Simulation summary

We ran r2SCAN meta-GGA on β-Ga2O3 (C2/m) with substitutional Ti_Ga at a concentration of 1.6×10²¹ cm⁻³ (4.17% of Ga sites) (neutral dopant in a periodic supercell, site coordinated by 6 O, undoped r2SCAN lattice parameters, Cs site symmetry, without SOC) (remark: not checked against measurements; dopant states pin the Fermi level, so the carrier count is an estimate) and found that its Ti-projected weight of the conduction-band edge is 2.6 % and its Ec(minority spin) − Ec(majority spin) is 0.016 eV.
We ran RPBE on r2SCAN geometries on Ge substituting for Ir at the (110) antiphase boundary in IrAl (Pm-3m, cubic) (1/2[1-11] shift, after a sideways translation away from the ideal geometry) (remark: not checked against measurements) and found that its E_seg at the site nearest the fault plane, negative for binding is -0.966 eV.
We ran transition-state theory on optB88-vdW//r2SCAN+rVV10 (no better than guessing on published processes) on the initial uptake of MoO2Br2 after the inhibitor (dimethylamino)trimethylsilane (100 Pa; a full layer wherever it stays) on bare TiN(100) versus amorphous SiO2 with 4.1 OH per nm² (precursor at 10 Pa) (remark: r2SCAN+rVV10 missed its lab check on sticking probabilities; first steps on ideal surfaces, not a film's selectivity; one patch of a glass that a learned potential made; the slab has a lower form; this approach missed its lab check on selectivity) and found that its log10 of the uptake rate ratio, TiN(100) versus SiO2, 250 °C is 13.2.
We ran one-shot HSE06 on r2SCAN+rVV10 orbitals and geometries on a self-supporting (101)-cut sheet of orthorhombic HfO2 (polar space group Pmn2_1, No. 31) made up of 8 layers of cations (planes indexed in a 3.4 Å × 5.1 Å × 3.8 Å cell, no surface passivation, +/− faces refer to the polarization as cleaved) (remark: not checked against measurements; the film left that phase as it relaxed, and what it became depends on the search) and found that its surface excess energy per unit area relative to the parent crystal, averaged over both sides is 1.488 J/m2 and its ΔE vs. bulk monoclinic (P21/c) is 439.6 meV per cation.